Computed values

- Bi1 In1 S3 [P2_1/m], (010)-plane biaxial strain: -0.8%: DFT-r2SCAN lowest optical phonon at the zone centre (negative if imaginary) 40.00 cm⁻¹, mean electronic relative permittivity 8.674, long-wavelength refractive index (mean over directions) 2.945
- Zn1 Zr3 [Pmmm]: PET-OMat-S (machine-learned potential) lowest optical phonon at the zone centre (negative if imaginary) 108.0 cm⁻¹
- C2 Cr1 [P6/mmm], lattice fixed to that of CrB2: DFT-HSE06 lowest optical phonon at the zone centre (negative if imaginary) -1065 cm⁻¹
- Mg2Cd5STe6 [R3m]: DFT-PBEsol lowest optical phonon at the zone centre (negative if imaginary) 16.39 cm⁻¹
- keutschite (AgCu2AsS4): DFT-PBEsol lowest optical phonon at the zone centre (negative if imaginary) 36.97 cm⁻¹
- Ca4 Cd1 Se6 Sr1 [C2/m]: DFT-PBEsol lowest optical phonon at the zone centre (negative if imaginary) 55.93 cm⁻¹, mean electronic relative permittivity 6.380, long-wavelength refractive index (mean over directions) 2.526
- Ga1 In2 N5 Sc2 [R-3m]: DFT-r2SCAN lowest optical phonon at the zone centre (negative if imaginary) 77.32 cm⁻¹
- Na2LiSb [F-43m]: DFT-HSE06 lowest optical phonon at the zone centre (negative if imaginary) 107.5 cm⁻¹
- In5 Sr1 [P6/mmm], +3.38% [11-20]/[0001] shear strain: DFT-r2SCAN lowest optical phonon at the zone centre (negative if imaginary) 39.40 cm⁻¹
- Hf2 Ru1 [P-3m1]: DFT-HSE06 lowest optical phonon at the zone centre (negative if imaginary) 77.25 cm⁻¹
- Br6 Li2 Rb1 Sb1 [R-3], (0001)-plane biaxial strain: -1.6%: DFT-r2SCAN lowest optical phonon at the zone centre (negative if imaginary) 39.86 cm⁻¹
- Ag1 Ba2 Cu1 [R3m], (11-20)-plane biaxial strain: -2%: DFT-PBEsol lowest optical phonon at the zone centre (negative if imaginary) 47.71 cm⁻¹
- 4H-SiC, +1.5% [0001]/[1-100] shear strain: DFT-PBEsol lowest optical phonon at the zone centre (negative if imaginary) 187.9 cm⁻¹
- As1 Ba1 O6 V1 [P312]: r2SCAN+D3(BJ) lowest optical phonon at the zone centre (negative if imaginary) -75.88 cm⁻¹, mean electronic relative permittivity 4.394, long-wavelength refractive index (mean over directions) 2.096
- Ga2Al2N3P [P3m1]: DFT-PBEsol lowest optical phonon at the zone centre (negative if imaginary) 70.70 cm⁻¹
- Au1 Cl6 Cu1 [R-3]: PET-MAD-S 1.6 (machine-learned potential) lowest optical phonon at the zone centre (negative if imaginary) 87.73 cm⁻¹
- Ca2 Mn1 O6 Te1 [Fm-3m]: PET-OMat-S (machine-learned potential) (remark: not the ground state) lowest optical phonon at the zone centre (negative if imaginary) -215.6 cm⁻¹
- La2Mn2O3Se2 [I4/mmm]: DFT-PBEsol lowest optical phonon at the zone centre (negative if imaginary) 50.13 cm⁻¹
- Al3 As1 B1 P3 [Pmm2]: DFT-PBEsol lowest optical phonon at the zone centre (negative if imaginary) 85.58 cm⁻¹
- Mg5 Pd1 Sn1 [P4/mmm]: DFT-PBEsol lowest optical phonon at the zone centre (negative if imaginary) 97.60 cm⁻¹
- TiRuAl2 [P-6m2]: DFT (LDA) lowest optical phonon at the zone centre (negative if imaginary) 139.2 cm⁻¹
- SrLu2Se4 [Fd-3m]: MACE-MPA-0 (machine-learned potential) lowest optical phonon at the zone centre (negative if imaginary) 42.54 cm⁻¹
- In2Ga2PAs3 [R3m], +3% biaxial strain in the (10-10) plane: DFT-PBEsol lowest optical phonon at the zone centre (negative if imaginary) 38.17 cm⁻¹
- Ge2 Hf1 N4 [R3m]: DFT-PBEsol lowest optical phonon at the zone centre (negative if imaginary) 86.65 cm⁻¹, mean lattice thermal conductivity at 300 K 4.633 W/(m K), lattice thermal conductivity across the c axis at 300 K 4.672 W/(m K), lattice thermal conductivity along the c axis at 300 K 4.556 W/(m K), mean lattice thermal conductivity at 300 K with a single isotope of each element 4.657 W/(m K)